Within ωB97M-V//ωB97X-D3(BJ), gaseous SnMeBr3 (name: tribromo(methyl)tin) is found to have a Br 4p component of the MO hosting the attached electron after geometry relaxation of the anion of 45 %, a Sn 5s component of the MO hosting the attached electron after geometry relaxation of the anion of 29 %, a Sn 5p component of the MO hosting the attached electron after geometry relaxation of the anion of 17 % and an rms radius of the anion orbital holding the extra electron after geometry relaxation of 2.5 Å.
Within ωB97M-V//ωB97X-D3(BJ), gaseous SiHBr3 (name: tribromosilane) is found to have a Br 4p component of the MO hosting the attached electron after geometry relaxation of the anion of 43 %, a Si 3p component of the MO hosting the attached electron after geometry relaxation of the anion of 27 %, a Si 3s component of the MO hosting the attached electron after geometry relaxation of the anion of 24 % and an rms radius of the anion orbital holding the extra electron after geometry relaxation of 2.3 Å.
gaseous SeHBr (name: bromohydridoselenium) was studied in ωB97M-V//ωB97X-D3(BJ), where its Br 4p component of the MO hosting the attached electron after geometry relaxation of the anion equals 54 %, its Se 4p component of the MO hosting the attached electron after geometry relaxation of the anion equals 43 % and its rms radius of the anion orbital holding the extra electron after geometry relaxation equals 2.2 Å.